Calculated properties

Compound	Space group	Method	Calculated band gap [eV]
GdGaWO6	P-1	r2SCAN meta-GGA	3.72
Yb3TlC	Pm-3m	r2SCAN meta-GGA	0.00
cubic RbTaCl6	F-43m, #216	r2SCAN+rVV10	2.99
orthorhombic MgMnTe2	Imm2, #44	r2SCAN+rVV10	1.13
triclinic Bi3O3(OH)Cl2	P1, #1	HSE06 hybrid DFT	3.99
tetragonal TlF	P4/nmm	HSE06 hybrid DFT	4.11
triclinic Mg7Al2O10	P-1, #2	r2SCANh	6.51
CdInAlTe4	I-4	DD-r2SCANH with spin-orbit coupling	2.10
monoclinic Y4MgS7	Cm, #8	r2SCAN meta-GGA	1.36
monoclinic Cs3IO2(IO3)2	Cm, #8	HSE06 hybrid DFT	2.80
tetragonal neptunium tetrafluoride (NpF4)	I422, #97	HSE06 hybrid DFT	3.73
Cs2HBr	Pmma	HSE06 hybrid DFT	4.19
RbBa2Nb3O10	Cmcm	HSE06 hybrid DFT	2.84
triclinic V5O11	P-1, #2	r2SCAN+U	0.75
orthorhombic gallium(I) bromide (GaBr)	Cmcm, #63	HSE06 hybrid DFT	1.62
orthorhombic KMg4Bi3	Cmcm, #63	r2SCAN+rVV10	0.69
rhombohedral KNi2Te3	R-3m, #166	r2SCAN meta-GGA	0.19
MgSn(BO3)2	R-3	DD-r2SCANH with spin-orbit coupling	7.70
rhombohedral Li4MgAs2	R-3m, #166	r2SCAN meta-GGA	0.92
orthorhombic KBaHgBi	Pbcm, #57	r2SCAN meta-GGA	0.00
NaMgPO4·H2O	Pmn21	DD-r2SCANH	9.28
LiBH4	P63	HSE06 hybrid DFT	7.63
K2NaGaAs2	Ibam	HSEsol	1.60
hexagonal CrMnP	P-62m, #189	DFT (PBE)	0.00